Calculated properties

Task: estimate the PBEsol result for orthorhombic Ge1 O8 Sn3 [#47] (-1% biaxial strain in the (001) plane).
Answer: longest Ge–neighbour distance in the first coordination sphere 1.976 Å and strain perpendicular to the (001) plane 0.331 %

Q: What does PBE give for Ge2Si5C5 [Cm] (at 4.5 GPa)?
A: The longest Ge–neighbour distance in the first coordination sphere is 2.292 Å and the change in cell volume is -3.234 %.

Q: What does PBEsol give for orthorhombic Ge2 Ni1 Pd1 [#31]?
A: The longest Ge–neighbour distance in the first coordination sphere is 2.886 Å.

Q: What does PBE give for orthorhombic Ge1 Pt2 Si1 [#31]?
A: The longest Ge–neighbour distance in the first coordination sphere is 2.999 Å.

Task: estimate the PBEsol result for orthorhombic Fe1 Ge1 Si1 [#69] (+3% biaxial strain in the (001) plane).
Answer: longest Ge–neighbour distance in the first coordination sphere 3.105 Å and strain perpendicular to the (001) plane -1.646 %

Task: estimate the r2SCAN result for W3Ge2Si4 [Cm] (+2.25% biaxial strain in the (001) plane).
Answer: longest Ge–neighbour distance in the first coordination sphere 2.740 Å and strain perpendicular to the (001) plane -1.000 %

Q: What does PBE give for monoclinic Ge1 O7 Si1 Y2 [#8] (+0.5% biaxial strain in the (010) plane)?
A: The longest Ge–neighbour distance in the first coordination sphere is 1.771 Å and the strain perpendicular to the (010) plane is -0.545 %.

Q: What does PBE give for orthorhombic Ge1 O4 Si1 [#46]?
A: The longest Ge–neighbour distance in the first coordination sphere is 1.748 Å.

Task: estimate the PBEsol result for Ta2NbGe3Si3 [C2] (+0.5% uniaxial strain along [100]).
Answer: longest Ge–neighbour distance in the first coordination sphere 2.853 Å and average Poisson strain -0.087 %

Task: estimate the PBEsol result for SnGe3Te4 [C2/m] (-0.8% uniaxial strain along [001]).
Answer: longest Ge–neighbour distance in the first coordination sphere 2.988 Å and average Poisson strain 0.217 %

Q: What does PBEsol give for monoclinic Ge1 O4 Sn1 [#14] (-0.5% biaxial strain in the (001) plane)?
A: The longest Ge–neighbour distance in the first coordination sphere is 1.944 Å and the strain perpendicular to the (001) plane is 0.386 %.

Task: estimate the PBE result for monoclinic Ge1 Si4 Sn3 [#8] (+1.2% biaxial strain in the (001) plane).
Answer: longest Ge–neighbour distance in the first coordination sphere 2.655 Å and strain perpendicular to the (001) plane -0.985 %

Q: What does PBEsol give for monoclinic Ge1 Pd2 Si1 [#4] (-1.6% biaxial strain in the (001) plane)?
A: The longest Ge–neighbour distance in the first coordination sphere is 3.353 Å and the strain perpendicular to the (001) plane is 3.497 %.

Q: What does PBEsol give for orthorhombic Ge1 Si1 [#44] (-2.25% biaxial strain in the (100) plane)?
A: The longest Ge–neighbour distance in the first coordination sphere is 2.423 Å and the strain perpendicular to the (100) plane is 1.270 %.

Task: estimate the PBEsol result for monoclinic Ge3 Sn2 Te5 [#12] (+1.5% biaxial strain in the (001) plane).
Answer: longest Ge–neighbour distance in the first coordination sphere 3.046 Å and strain perpendicular to the (001) plane -0.878 %

Q: What does PBE give for monoclinic Ge1 Si3 W2 [#8] (-1.2% biaxial strain in the (001) plane)?
A: The longest Ge–neighbour distance in the first coordination sphere is 2.686 Å and the strain perpendicular to the (001) plane is 0.604 %.

Task: estimate the PBEsol result for orthorhombic Ge2 Si1 [#44].
Answer: longest Ge–neighbour distance in the first coordination sphere 2.454 Å

Task: estimate the LDA result for GeSi4C [Imm2] (+1% uniaxial strain along [001]).
Answer: longest Ge–neighbour distance in the first coordination sphere 2.328 Å and average Poisson strain -0.290 %

Q: What does PBE give for orthorhombic Ge1 Hf1 O4 [#65] (-0.75% uniaxial strain along [010])?
A: The longest Ge–neighbour distance in the first coordination sphere is 1.970 Å and the average Poisson strain is 0.049 %.

Task: estimate the PBEsol result for monoclinic Ge1 Ru2 Si1 [#4] (+1% biaxial strain in the (001) plane).
Answer: longest Ge–neighbour distance in the first coordination sphere 2.993 Å and strain perpendicular to the (001) plane -1.096 %

Task: estimate the LDA result for orthorhombic PtGe.
Answer: longest Ge–neighbour distance in the first coordination sphere 2.644 Å

Q: What does PBEsol give for SnGeSi2O8 [Imm2] (+2.4% biaxial strain in the (100) plane)?
A: The longest Ge–neighbour distance in the first coordination sphere is 1.967 Å and the strain perpendicular to the (100) plane is -0.940 %.

Task: estimate the PBEsol result for orthorhombic C2 Ge2 Si3 Sn1 [#25] (-0.75% uniaxial strain along [010]).
Answer: longest Ge–neighbour distance in the first coordination sphere 2.435 Å and average Poisson strain 0.238 %

Task: estimate the PBEsol result for monoclinic Ge2 Nb1 Si2 Ti1 [#5] (-0.5% uniaxial strain along [100]).
Answer: longest Ge–neighbour distance in the first coordination sphere 3.289 Å and average Poisson strain 0.083 %